Within PET-OMat, ScZr$_2$Ga (P4/mmm) is found to have a (∂P/∂T)_V at 300 K (MLIP) of 2.64 MPa/K.